| formula | space group | theory | remark | result |
|---|---|---|---|---|
| Rb$_{2}$PdPb$_{6}$ | P$\bar{6}$2m | r²SCAN+rVV10 | - | average volume per atom 36 A^3/atom |
| LuAsO4 | Cmcm | PBE | - | mass density 5.96 g/cm³; signed distance to the hull of all other phases (positive above) 68 meV per atom; cohesive energy of the solid 5.52 eV atom⁻¹ |
| Li$_{2}$HgSnSe$_{4}$ | I$\bar{4}$ | HSE06 | - | ΔE$_{f}$ -0.8 eV atom⁻¹ |
| KBaSb | P6$_{3}$/mmc | r²SCAN+rVV10 | - | modulus of elasticity in shear 14.8 GPa; E-modulus 37.3 GPa |
| PdPtSi | I$\bar{4}$m2 | linear response in PBEsol | - | dimensionless e-ph coupling constant 0.23 |
| YBiCu2S4 | Pm | r2SCAN | - | mass density 5.50 g/cm³; cohesive energy of the solid 4.22 eV atom⁻¹ |
| CsSe | P63/m | r2SCAN | - | average volume per atom 43 A^3/atom |
| Li$_{5}$CuAs$_{2}$ | Pmmn | r²SCAN+rVV10 | - | magnetization M 0.0 Bohr magnetons per atom |
| CaPt$_{2}$O$_{4}$ | P4$_{2}$/mmc | r2SCAN | - | r.m.s. velocity on the Fermi surface 2.52 10⁵ m/s |
| RbAu$_{3}$Se$_{2}$ | P$\bar{3}$m1 | r2SCAN | without LO-TO splitting | maximum zone-center phonon frequency (no LO-TO splitting) 241 cm-1 |
| Zr2CSb | P63/mmc | PBEsol | - | mass density 7.51 g/cm³; density of states at the Fermi level 0.52 per eV per atom |
| RbB2F7 | Cm | r²SCAN, of the electrons alone, at long wavelengths | - | double refraction 0.009; index of refraction (n) 1.312 |